DFT results

Task: estimate the r2SCAN meta-GGA result for VIr (space group Pmma) (lattice parameters set to CrIr values).
Answer: mean density of states in a window of roughly ±0.2 eV centred on E_F 1.169 states/eV per atom and mean Fermi speed 3.163 10⁵ m/s

Q: What does DFT (PBEsol) give for Hf3TiCN2 (space group I4mm)?
A: The mean density of states in a window of roughly ±0.2 eV centred on E_F is 0.497 states/eV per atom, the shear modulus (VRH average) is 126.2 GPa, the VRH Young's modulus is 319.4 GPa, the elastic stiffness constant C11 is 421.2 GPa, the elastic stiffness constant C12 is 146.6 GPa and the elastic stiffness constant C13 is 117.1 GPa.

Q: What does HISS give for V5RhGa2 (space group P-4m2)?
A: The mean density of states in a window of roughly ±0.2 eV centred on E_F is 0.179 states/eV per atom.

Q: What does DFT (PBEsol) give for MgSc2C (space group R-3m) (on the lattice of MgSc2O)?
A: The mean density of states in a window of roughly ±0.2 eV centred on E_F is 0.807 states/eV per atom, the mean Fermi speed is 2.532 10⁵ m/s, the free-carrier plasma energy averaged over all directions is 3.191 eV, the ħω_p,ab is 3.796 eV, the c-axis Drude plasma frequency is 1.310 eV and the directionally averaged resistivity–mean free path product is 14.61 10⁻¹⁶ Ω m².

Q: What does DFT-LDA give for rutile VO2 (space group P42/mnm) (at 2.5 GPa)?
A: The mean density of states in a window of roughly ±0.2 eV centred on E_F is 0.772 states/eV per atom and the maximum atom-resolved spin moment is 0.000 μ_B.

Q: What does DFT-LDA give for Zr3N2 (space group R-3m) (at 3 GPa) (remark: doubtful: the average over energy may be far from the value at the Fermi level itself, and can even change the other way)?
A: The mean density of states in a window of roughly ±0.2 eV centred on E_F is 0.523 states/eV per atom.

Q: What does HSEsol give for La3In2 (space group I4/mmm)?
A: The mean density of states in a window of roughly ±0.2 eV centred on E_F is 1.141 states/eV per atom.

Q: What does DFT (PBEsol) give for RhPt2Zn (space group Cmmm) (under biaxial strain of -4.5% in the (001) plane, other dimensions fixed)?
A: The mean density of states in a window of roughly ±0.2 eV centred on E_F is 0.706 states/eV per atom, the mean Fermi speed is 5.307 10⁵ m/s, the E_strain is 122.4 meV atom⁻¹ and the half-trace of the in-plane stress tensor (compression negative) is -34.26 GPa.

Task: estimate the DFT-LDA result for NiCu4Sn (space group F-43m).
Answer: mean density of states in a window of roughly ±0.2 eV centred on E_F 0.576 states/eV per atom

Task: estimate the SCAN result for ScPdAg (space group Cmcm) (lattice parameters set to ScPdZn values).
Answer: mean density of states in a window of roughly ±0.2 eV centred on E_F 0.517 states/eV per atom

Q: What does r2SCAN meta-GGA give for In4BP4Bi (space group Imm2)?
A: The mean density of states in a window of roughly ±0.2 eV centred on E_F is 0.112 states/eV per atom.

Task: estimate the r2SCAN meta-GGA result for Ag3PSe4 (space group P-43m).
Answer: mean density of states in a window of roughly ±0.2 eV centred on E_F 0.113 states/eV per atom